DFT results

PBE0-D3(BJ) gives the gas-phase reaction Ni(mmp)2 → Ni(mmp) + mmp (mmp: 1-methoxy-2-methyl-2-propoxo) a d_min(Ni-O) to the leaving ligand in the reactant of 1.812 angstrom, a r_max(Ni–O), leaving ligand, reactant of 2.097 angstrom, an overall Wiberg-Mayer bond order between the leaving ligand and the rest of the complex of 0.68, an atoms-in-molecules (AIM) charge on the leaving ligand in the reactant of -0.61 e and a ΔE_elec for dissociation into unrelaxed fragments of 447 kJ mol⁻¹.
PBE0-D3(BJ) gives the gas-phase reaction Ni(hfac)2 → Ni(hfac) + hfac (hfac: hexafluoroacetylacetonato) (remark: a ground state's spin is unsure) a d_min(Ni-O) to the leaving ligand in the reactant of 1.910 angstrom, a r_max(Ni–O), leaving ligand, reactant of 1.926 angstrom, an overall Wiberg-Mayer bond order between the leaving ligand and the rest of the complex of 0.60, an atoms-in-molecules (AIM) charge on the leaving ligand in the reactant of -0.68 e and a ΔE_elec for dissociation into unrelaxed fragments of 434 kJ mol⁻¹.